Calculated properties

Task: estimate the DFT-r2SCAN result for Ru3Pd3Al5Ga (No. 35).
Answer: average DOS within approximately ±0.4 eV of the Fermi level 0.216 states/eV per atom

Task: estimate the DFT-PBEsol result for Cr3Fe3Ga2 (No. 47) (remark: doubtful).
Answer: V/N 12 Å3/atom

Task: estimate the MACE-MPA-0 (machine-learned potential) result for Ti2InN (No. 166).
Answer: Hill-averaged shear modulus GH 73.46 GPa, Young's modulus E in the Hill approximation 187.2 GPa, elastic modulus C11 251.8 GPa, elastic modulus C12 85.21 GPa, elastic modulus C13 69.31 GPa and elastic modulus C33 293.2 GPa

Q: What does DFT-HSE06 give for Sn2Cd3SeTe4 (No. 107) (remark: doubtful: it includes the strain energy of another functional's geometry)?
A: The formation energy from the elements is -0.4 eV atom⁻¹.

Q: What does WC give for chalcopyrite AgAlSe2 (+1.6% uniaxial strain along [110])?
A: The elastic strain energy is 1.023 meV atom⁻¹ and the uniaxial stress (tension positive) is 0.872 GPa.

Task: estimate the HSE06+D3(BJ) result for C9H14I6N2O4 (No. 4).
Answer: calculated smallest direct gap 3.207 eV

Task: estimate the DFT-HSE06 result for Pt4Cd3Al (I4/mmm) (remark: doubtful).
Answer: νH 0.341 and polycrystalline longitudinal sound velocity 4.074 km/s

Q: What does DFT-PBEsol give for Mg2InBi5 (No. 139)?
A: The average DOS within approximately ±0.2 eV of the Fermi level is 0.600 states/eV per atom, the elastic modulus C13 is 49.09 GPa, the elastic modulus C33 is 45.07 GPa and the elastic modulus C44 is 9.81 GPa.

Task: estimate the DFT-PBEsol result for NaAgZnSnS4 (I-4) (+3% biaxial strain in the (100) plane, other dimensions held).
Answer: calculated smallest direct gap 0.692 eV

Task: estimate the DFT-PBEsol result for AuZn2Pd (No. 123).
Answer: calculated energy gap 0.0 eV

Q: What does optB88-vdW give for Sn2Re2S3Te5 (P3m1)?
A: The average DOS within approximately ±0.4 eV of the Fermi level is 0.732 states/eV per atom.

Task: estimate the SCAN+rVV10 result for MgHg2ZnS4 (R3m).
Answer: formation energy from the elements -0.7 eV atom⁻¹

Task: estimate the DFT-HSE06 result for Pt2Si (No. 139) (+3.6% biaxial strain in the (100) plane, other dimensions held).
Answer: calculated energy gap 0.0 eV

Q: What does PET-OMat-S (machine-learned potential) give for NbRu4Al (No. 216) (remark: without LO-TO splitting)?
A: The highest-frequency Γ mode without LO–TO splitting is 343 1/cm.

Q: What does rigid-ion Morse (force field) give for Li2Si3O7 (No. 57) (+1.6% uniaxial strain along [100])?
A: The elastic strain energy is 0.733 meV atom⁻¹ and the uniaxial stress (tension positive) is 1.192 GPa.

Task: estimate the TASK result for AgNbO3 (No. 148).
Answer: directionally averaged hole effective mass (harmonic mean) 2.327 m_0

Q: What does PBEsol+DMFT give for Ti2MoCu (Fm-3m)?
A: The calculated energy gap is 0.0 eV.

Q: What does rMS-RPBEl give for LuScSi (No. 139) (-3% biaxial strain in the (001) plane)?
A: The V/N is 21 Å3/atom.

Q: What does PET-OMat-S (machine-learned potential) give for NbRh (No. 51)?
A: The formation energy from the elements is -0.4 eV atom⁻¹.

Q: What does DFT-PBEsol give for In6GaP7 (No. 146)?
A: The elastic modulus C33 is 130.4 GPa, the elastic modulus C44 is 30.36 GPa, the νH is 0.286, the Vickers hardness HV from an empirical formula is 5.212 GPa, the polycrystalline longitudinal sound velocity is 4.941 km/s and the transverse elastic wave velocity in the polycrystal is 2.706 km/s.

Q: What does rVV10 give for C24H15F6O8PTe8 (No. 2)?
A: The formation energy from the elements is -0.4 eV atom⁻¹.

Q: What does PET-MAD-S 1.6+D3(BJ) (machine-learned potential) give for In2TeSe (P63mc)?
A: The V/N is 32 Å3/atom.

Task: estimate the DFT-r2SCAN result for URh2Ga2 (Fmmm) (remark: doubtful).
Answer: Hill-averaged shear modulus GH 48.93 GPa, Young's modulus E in the Hill approximation 130.4 GPa, maximum zone-centre vibrational frequency of the computational cell 271.0 1/cm, νH 0.332, polycrystalline longitudinal sound velocity 4.231 km/s and transverse elastic wave velocity in the polycrystal 2.122 km/s

Q: What does DFT-r2SCAN give for AuAgNi6In4 (No. 156)?
A: The formation energy from the elements is 0.0 eV atom⁻¹.

Task: estimate the DFT-PBEsol result for ZnSiO3 (Ibam) (-2% uniaxial strain along [001]).
Answer: lowest optical phonon frequency at Γ (imaginary shown as negative) -31.49 1/cm, mean high-frequency relative permittivity 2.702 and orientationally averaged refractive index in the long-wavelength limit 1.644
In experiments on unstrained ZnSiO3 (amorphous), the refractive index is 1.65 (at 589 nm).

Task: estimate the r2SCAN+SOC result for Au8Cd3 (C2/m) (remark: doubtful: it includes the strain energy of another functional's geometry).
Answer: formation energy from the elements -0.2 eV atom⁻¹

Q: What does DFT-r2SCAN give for Ta4BC (No. 127)?
A: The V/N is 13 Å3/atom.

Task: estimate the AM05 result for Pb2CGe (R3m) (+1.5% uniaxial strain along [0001]).
Answer: calculated energy gap 0.0 eV

Q: What does DFT-PBEsol give for CrRuCo4Al2 (No. 166)?
A: The magnetic moment is 0.9 Bohr magnetons per atom.

Q: What does SevenNet-0+D3(BJ) (machine-learned potential) give for NaAlTe2 (No. 164)?
A: The V/N is 26 Å3/atom.

Task: estimate the DFT (LDA) result for CaTe (No. 166).
Answer: directionally averaged hole effective mass (harmonic mean) 0.597 m_0

Task: estimate the mBEEF result for PbBPO5 (No. 152) (+2.4% biaxial strain in the (10-10) plane).
Answer: median optical excitation energy 10.28 eV